First-principles data

monoclinic Al2 Ga1 In1 O6 (Cm, no. 8) was studied in vdW-DF-C09, where its CBM effective mass equals 0.28 mₑ. rhombohedral antimony(III) iodide (R-3, no. 148) was studied in DFT (LDA), where its CBM effective mass equals 0.52 mₑ. monoclinic Al3 As1 O12 P2 (C2, no. 5) was studied in DFT (PBEsol), where its CBM effective mass equals 0.81 mₑ. monoclinic ordered Sb2Se1.5Te1.5 (Pm, no. 6) was studied in r2SCAN+D3(BJ), where its CBM effective mass equals 0.27 mₑ. Li3Ag2F5 (Immm) was studied in vdW-DF, where its CBM effective mass equals 0.57 mₑ. Within PBE+D3(BJ), a two-dimensional structure of monoclinic ordered W0.75Mo0.25S2 (Cm, no. 8) (1L) is found to have a CBM effective mass of 0.42 mₑ. CaMoO4 (I41/amd) was studied in DFT (PBE), where its CBM effective mass equals 1.23 mₑ. A two-dimensional structure of trigonal platinum disulphide (P-3m1, no. 164) (2-layer slab) was studied in DFT (r2SCAN), where its CBM effective mass equals 0.38 mₑ. A two-dimensional structure of Pt2 S1 Se1 Te2 was studied in DFT (PBE), where its CBM effective mass equals 1.58 mₑ. monoclinic Cl2 Hf1 N2 Ti1 (P21/m, no. 11) was studied in LDA+U (remark: doubtful), where its CBM effective mass equals 0.58 mₑ. A sheet of Sn3GeS4Se4 (P3m1) (2 layers) was studied in DFT (LDA), where its CBM effective mass equals 0.34 mₑ. Within DFT (LDA), monoclinic Be6 Se5 Te1 (Cm, no. 8) (remark: doubtful) is found to have a CBM effective mass of 0.34 mₑ. Within DFT (PBEsol), InAlO3 (R32) is found to have a CBM effective mass of 0.26 mₑ. Within DFT (PBE), tetragonal Ge1 Hf1 O8 Si1 Zr1 (I-4, no. 82) is found to have a CBM effective mass of 1.63 mₑ. Within DFT (PBE), triclinic ordered Sn0.0625Ge0.3125Si0.625 (P1, no. 1) (remark: doubtful) is found to have a CBM effective mass of 0.22 mₑ. cubic ordered Cs0.25K0.75F (Pm-3m, no. 221) was studied in DFT (r2SCAN), where its CBM effective mass equals 0.52 mₑ. AlBPN (Pmc21) was studied in SCAN, where its CBM effective mass equals 0.53 mₑ. Within DFT (r2SCAN), YScAl4N6 (Pm) is found to have a CBM effective mass of 0.56 mₑ. Within DFT (PBEsol), monoclinic In2 Na3 S6 Y1 (C2/m, no. 12) (remark: doubtful) is found to have a CBM effective mass of 0.57 mₑ. A two-dimensional structure of epsilon-indium(II) selenide (3-layer slab) was studied in vdW-DF2, where its CBM effective mass equals 0.14 mₑ. A two-dimensional structure of orthorhombic boron nitride (Fmm2, no. 42) (5-layer slab) was studied in rev-vdW-DF2 (remark: doubtful), where its CBM effective mass equals 0.54 mₑ. Within RPBE, rhombohedral Mg1 O6 Sn2 Zn1 (R3, no. 146) is found to have a CBM effective mass of 0.23 mₑ. SnSiO4 (C2) was studied in rSCAN, where its CBM effective mass equals 0.61 mₑ. Within DFT (PBEsol), triclinic Ge2 N8 Si1 Sn1 Zn4 (P1, no. 1) is found to have a CBM effective mass of 0.19 mₑ. Within DFT (r2SCAN), In3GaScAlN6 (Cm) is found to have a CBM effective mass of 0.20 mₑ. rhombohedral S3 Se1 Tl3 V1 (R3m, no. 160) was studied in DFT (PBEsol) (remark: doubtful), where its CBM effective mass equals 1.16 mₑ. Within DFT (LDA), rhombohedral S1 Sb2 Te2 (R3m, no. 160) (remark: doubtful) is found to have a CBM effective mass of 0.13 mₑ. rhombohedral Al2 Bi1 Lu1 O6 (R3, no. 146) was studied in DFT (LDA), where its CBM effective mass equals 0.45 mₑ. Within DFT (PBE), Ga2AlInO6 (Cm) is found to have a CBM effective mass of 0.25 mₑ. Within TPSS, rhombohedral As1 Br3 Mg6 P2 (R32, no. 155) is found to have a CBM effective mass of 0.24 mₑ. β-YPS (C2/m, no. 12) was studied in DFT (PBE), where its CBM effective mass equals 0.53 mₑ. rhombohedral Al1 Ga1 In1 O6 Sc1 (R3, no. 146) was studied in DFT (PBE), where its CBM effective mass equals 0.32 mₑ.